Computed values

When BCuNi2(10-1) surface (C2/m) (no spin) is calculated with RPBE, the workfunction is 4.7 eV. When orthorhombic Ba$_2$CdSb$_2$ (#36) (metal: Cd) is calculated with r2SCAN+rVV10, the reduction potential vs. Cd is 0.02 V, the theoretical Cd capacity of the first reduction plateau is 1020 mAh/g, the V$_{ox}$ vs. Cd is 0.23 V and the specific capacity for cadmium removal in the first oxidation step is 21 mAh/g. When rhombohedral Ta$_4$In (#166) is calculated with r2SCAN meta-GGA, the magnetization M is 0.0 μB/atom. We ran r2SCAN meta-GGA on the trigonal ScTi$_2$N$_3$ (01-14) surface (#164) (remark: on (01−14), next to N and Sc) and found that its r2SCAN H$_2$* dissociation barrier is 0.60 eV, its r2SCAN H$_2$(g) dissociative chemisorption barrier is 0.501 eV, its final-state energy for H$_2$ dissociation onto adjacent sites (r2SCAN) is 0.34 eV and its r2SCAN TS energy for H$_2$ dissociation relative to the gas-phase molecule and clean surface is 0.50 eV. When tetragonal Ag$_8$Cd$_4$ZrSi$_3$S$_{16}$ (#119) is calculated with r2SCANh, the theoretical energy gap including spin-orbit interaction is 2.00 eV, the mass density is 4.55 g/cc and the decomposition energy (negative if stable) is 39 meV/atom. When Sn15GeO32 (Fmmm) is calculated with B3LYP, the theoretical energy gap is 2.8 eV. When gamma-tellurium dioxide (#19) is calculated with r2SCAN meta-GGA, the mass density is 5.57 g/cc, the decomposition energy (negative if stable) is -64 meV/atom and the E$_{coh}$ is 3.71 eV/atom. When TeO2 (P41212) is measured, the cohesive energy is 3.57 eV per atom (heats of formation). When TeO2 (paratellurite, P41212) is measured, the density is 6.017 g/cm³ (calculated from X-ray cell). We ran r2SCAN+rVV10 on the (103) surface of La4Sb3O4 (I4/mmm) and found that its workfunction is 3.5 eV. We ran the study of doping limits (r2SCAN, against HSE06's band edges) on tetragonal TcGaSi (#129) and found that its n-type Fermi-level pinning position below the conduction band edge is -0.01 eV, its Fermi-level limit for hole doping, measured upward from the top of the valence band is 0.02 eV and its larger of the n-type and p-type doping limits is 0.02 eV. When the tetragonal Ag$_2$GaAlTe$_4$ (110) surface (#82) is calculated with r2SCAN meta-GGA (remark: perhaps lowered by a distortion), the surface energy γ is 0.5 J/m². When orthorhombic Ca$_3$PbSe$_4$ (#47) is calculated with HSE06 hybrid DFT, the theoretical energy gap is 2.4 eV. We ran r2SCAN+rVV10 on Bi3WO7 (C2) and found that its formation energy per atom is -1.6 eV/atom.